Simulation summary

Ca$_3$Ag$_2$Zn (101) surface [P4/mmm, #123], 10.3 Å film by PET-MAD-S 1.6 (machine-learned potential) => surface energy σ 0.87 J/m^2
ScZrRh$_2$ (110) surface [Fm-3m, #225], 6.8 Å film by PBEsol => surface energy σ 1.70 J/m^2
BaAuGe$_2$ (001) surface [Cmcm, #63], 8.9 Å film by PBEsol => surface energy σ 0.78 J/m^2
Ta$_2$Ni$_3$Al (10-10) surface [P6$_3$/mmc, #194], 12.6 Å film by PBEsol => surface energy σ 2.89 J/m^2
MgScZn$_3$ (001) surface [Cmcm, #63], 4.3 Å film by PBEsol => surface energy σ 1.31 J/m^2
CrNiN$_2$ (110) surface [I-42d, #122], 6.1 Å film by r²SCAN (remark: doubtful: it includes the strain energy of another functional's geometry) => surface energy σ 1.89 J/m^2
Ni$_3$Cu (100) surface [Imm2, #44], 4.9 Å film by EAM (force field) => surface energy σ 3.15 J/m^2
Cs3Te2Se2 [P-1], (110) surface, 13.1 Å film by PBEsol => surface energy σ 0.13 J/m^2